Calculated properties

Rb2Na16Ba (R3m); r2SCAN+rVV10; incompressibility: 6 GPa
Ag<sub>4</sub>Al<sub>4</sub>Sc<sub>3</sub> (Immm), (0 0 1) slab; r²SCAN; work function φ: 3.5 eV
pseudobrookite-type Ga<sub>2</sub>O<sub>5</sub>Ti; r²SCAN; atomic volume: 11 Å³ per atom
BaO<sub>4</sub>Yb<sub>2</sub> (Pnma); r²SCAN; density: 8.67 g/cm³; decomposition energy (negative if stable): -9 meV/atom; atomization energy per atom: 5.79 eV per atom